First-principles data

HSE06 on r2SCAN geometries gives a Zn atom (bonded to 4 O and 1 H; to 4 O without the defect; 1.84 Å from the defect) at an O vacancy holding one H (charge +1; as H on metal; the missing O was bonded to 1 In, 1 Ga and 2 Zn; nearest metals Ga at 1.9 Å, Zn at 2.0 Å, In at 2.1 Å, Zn at 2.6 Å and Ga at 3.5 Å) in amorphous InGaZnO₄ quenched at 270 K/ps (remark: such values missed their lab check; a learned potential made the glass) a ⁶⁷Zn NMR quadrupolar coupling parameter C_Q of -13.9 MHz.